Calculated properties

crystal & case & method & Sc partial atomic charge (IAO) [e] & mean intrinsic atomic orbital charge per catecholate ligand [e] & mean IAO partial charge on the H₂O ligands [e] & net atomic charge of the most positive H from IAO population analysis [e] \\
\hline
[Sc(C6H4O2)2(H2O)2]− in water & distorted octahedral, singlet, ligand bound by 4 phenolic O; ligand, in any protonation state: catecholate & ωB97M-V/SMD//B3LYP-D4 with no outer waters & 1.36 & -1.34 & 0.16 & 0.435 \\